First-principles data

At the DFT (LDA) level, Ag₂AsCu₄PS₈ (No. 6) (remark: doubtful: it includes the strain energy of another functional's geometry) shows an energy relative to the composition-weighted average of AgCu₂PS₄ and AgCu₂AsS₄ in their Pmn21 forms of 1.931 meV per atom.